Compound, Symmetry, Case, Theory, Workfunction [eV]
Er6Ni2Sn(101) slab, "Immm, No. 71", spin polarisation off, DFT (r2SCAN), 3.6
TaRu2(102) slab, "I4/mmm, No. 139", -, r2SCAN+rVV10, 4.7